Computed values

r²SCAN predicts that Mg3Hf2TiIr3Al3 (No. 44) has a static permittivity of 34.5.
DD-r2SCANH gives pyrite-type GeN2 (under an applied pressure of 20 GPa) a calculated band gap of 4.94 eV.
GGA-PBEsol predicts that MgCu2ZrTe4 (No. 121) has a lowest optical phonon at the zone centre (negative if imaginary) of 38.54 cm⁻¹.
PET-OMat-S (machine-learned potential) predicts that SrP (No. 71) (using the SrAs cell parameters) has a lowest optical phonon at the zone centre (negative if imaginary) of 99.55 cm⁻¹.